DFT results

ordered Cd0.5Zn0.5Te (I-42d, No. 122)
functional: DFT-r2SCAN
cell volume per atom: 32 Å³ per atom

cubic disodium sulfide, -1.6% (001) biaxial strain
functional: HSE06@PBE
computed band gap E_g: 3.5 eV

TaW2SnSe8 (Pmm2)
functional: PBE+D3(BJ)
ρ: 8.260 g/cc
average nearest-neighbor distance ⟨d_NN⟩: 2.570 Å
lattice constant a: 3.390 Å
b-axis length: 12.49 Å
c: 6.169 Å
average nearest-neighbor distance at the 6-coordinate Sn site: 2.729 Å

NaTlO (P63mc), +1% biaxial strain in the (0001) plane, other dimensions held
functional: DFT-r2SCAN
hole effective mass (harmonic mean over directions): 1.756 mₑ
energy difference ΔE with respect to the unstrained lattice: 1.048 meV/atom
average in-plane stress (σ_xx + σ_yy)/2 (tensile > 0): 0.853 GPa

Pb2MoWO8 (I-4, No. 82), -2% uniaxial deformation along [110]
functional: DFT-PBEsol
remark: doubtful
average electron effective mass: 1.13 mₑ

ordered Ga0.5Al0.5P (P3m1, No. 156)
functional: DFT-PBE
Voigt–Reuss–Hill shear modulus: 47.84 GPa
Young's modulus (Voigt–Reuss–Hill average): 119.5 GPa
elastic constant C11: 149.6 GPa
elastic constant C12: 51.07 GPa
elastic constant C13: 35.37 GPa

GeAl2 (P-3m1, No. 164)
functional: SCAN
computed band gap E_g: 0.0 eV

ordered Ga0.25Al0.75P (Cm, No. 8)
functional: DFT-PBEsol
remark: without LO-TO splitting
ω_max(Γ): 436 cm⁻¹

Cr3Fe3GaBi (Pm)
functional: DFT-PBEsol
DOS near E_F (about ±0.2 eV): 0.888 states/eV per atom
spin polarization near E_F: 26.85 %
maximum site-projected spin moment: 1.989 μB

Ru2PtAg (P3m1, No. 156)
functional: AM05
DOS near E_F (about ±0.4 eV): 0.708 states/eV per atom

tetragonal PbTiO3 (P4mm)
functional: DFT-PBEsol
lattice constant a: 3.875 Å
c: 4.206 Å
ρ: 7.968 g/cc
average nearest-neighbor distance ⟨d_NN⟩: 1.996 Å
shortest bond length from Pb to its first coordination sphere: 2.496 Å
longest Pb bond length in the first coordination shell: 2.786 Å
lab value: a = 3.902, c = 4.143 Å (tetragonal perovskite), density 7.94 g/cm³

indium monobismuthide (P6_3/mmc, No. 194)
functional: PW91
remark: doubtful: it includes the strain energy of another functional's geometry
total-energy difference E − E_F-43m: 77.83 meV/atom